r²SCAN predicts that an O atom (neighbours Zn at 1.95 Å (which has 4 O), In at 2.07 Å (5 O), In at 2.13 Å (5 O); 3.56 Å from the defect) at an O vacancy (charge 0; the missing O was bonded to 1 In and 3 Zn; nearest metals In at 1.5 Å, Zn at 1.9 Å, Zn at 2.2 Å, Zn at 2.9 Å and Zn at 3.3 Å) in amorphous In-Zn oxide (In:Zn = 1:1) (remark: such values missed their lab check; a learned potential made the glass) has a quadrupole coupling C_Q of ¹⁷O of 5.20 MHz and a field-gradient asymmetry η of 0.63. LAK ΔSCF on r2SCAN geometries predicts that a Ga atom (with a share of the trapped electrons; neighbours O at 1.85, 1.89 and 1.97 Å; nearest metal Ga at 2.44 Å; 5.19 Å from the defect) at interstitial H (charge -1; as a hydroxyl; nearest metals Ga at 2.4 Å, Ga at 2.5 Å, Ga at 2.6 Å, Ga at 2.6 Å and Ga at 2.9 Å) in non-crystalline Ga₂O₃ (remark: not checked against measurements; a learned potential made the glass; metals trap two of the electrons; includes a lasting rearrangement of the glass; without the cell's charged background, about 0.2 eV higher per unit of positive charge) has a core-level Ga 2p binding-energy shift (relative to its element's mean in the defect-free film) of 0.22 eV. r2SCAN on HSE06 geometries predicts that Al at the Y position paired with a native O interstitial (Al_Y–Oᵢ) in cubic yttrium oxide (+1 charge state, spin-1/2, at the Y site with 6 O neighbors at an average distance of 2.28 Å, near-C1 symmetry) (remark: this charge is never the stable one) has a net spin on all the Al atoms of 0.00 electrons, a net spin on all the O atoms of 1.03 electrons and a net spin on all the Y atoms of -0.03 electrons. r2SCAN with HSE06 band edges gives Br at the F position (BrF) in α-aluminum fluoride (growth conditions chosen to minimise the dopant's formation energy, chemical potentials of -1.67 eV (Br) and -5.17 eV (F) referenced to the elements) (remark: not checked against measurements) a formation energy with Fermi level at valence band top (charge +1) of -1.00 eV, a formation energy with Fermi level at valence band top (charge 0) of 2.34 eV and a formation energy with Fermi level in mid gap of 2.34 eV. DD-PBE0 on HSE06 geometries gives Sc at the Hf position paired with Si at the Hf position (ScHf–SiHf) in ferroelectric orthorhombic hafnium oxide (charge -2, spin 1/2, about C1 symmetry, nucleus: Sc with 7 O at 2.13 to 2.35 Å, part of the defect, 3.25 Å from the atom with the most spin) (remark: the electron may be partly the host's own) a net spin on the atom (in its Voronoi cell) of 0.008 electrons. rev-vdW-DF2 predicts that CH₃ on Al-terminated ZrAl₃(110) with the ZrAl₃-type (D0₂₃) structure (remark: this method missed its lab check) has an adsorption energy (negative if bound) of -2.19 eV and a formation energy (against CH4(g) and H2(g)) of 0.27 eV. r2SCAN ΔSCF predicts that an In atom (with a share of the trapped electrons; neighbours O at 2.08, 2.21, 2.22 and 2.32 Å; nearest metal Zn at 2.71 Å; 2.45 Å from the defect) at an O vacancy holding one H (charge -1; as H on metal; the missing O was bonded to 2 In and 1 Ga; nearest metals Ga at 2.0 Å, In at 2.4 Å, In at 2.4 Å, Zn at 3.1 Å and Ga at 3.1 Å) in amorphous In-Ga-Zn oxide (In:Ga:Zn = 2:1:3) (remark: not checked against measurements; a learned potential made the glass; it may ionize in a larger cell; metals trap two of the electrons, and in HSE06 such forms are almost never as stable as charge +1; includes a lasting rearrangement of the glass; without the cell's charged background, about 0.2 eV higher per unit of positive charge) has a core-level In 3d binding-energy shift (relative to its element's mean in the defect-free film) of -0.28 eV. HSE06 gives Si at the Ga position paired with a Ga-site vacancy (SiGa–VGa) in zinc-blende gallium arsenide (space group F4̄3m) (charge 0, spin 1, about C1 symmetry, nucleus: As with 3 Ga at 2.44 to 2.46 Å, 3.91 Å from the atom with the most spin) (remark: the ground state is unsure; the isotropic part lacks core polarization; in a test radical the isotropic part was over 25% off the all-electron value) an isotropic ⁷⁵As hyperfine coupling a of 180 MHz and an axial ⁷⁵As hyperfine coupling b (A∥ = a + 2b) of 83.2 MHz.